Computed values

Formula & Space group & Theory & Bulk elastic modulus [GPa] \\
\hline
Ga$_7$N$_2$P$_5$ & No. 160 & PET-OMat-S (machine-learned potential) & 85 \\